Simulation summary

PBE+D3(BJ) gives InTe [P63/mmc] (+1.5% [11-20] uniaxial strain, lateral dimensions fixed) a lowest ω_opt(Γ) (< 0 if imaginary) of 16.00 cm^-1.
PET-OMat-S (machine-learned potential) predicts that Sn4CSi3 [Pmm2] has a compression modulus of 62 GPa.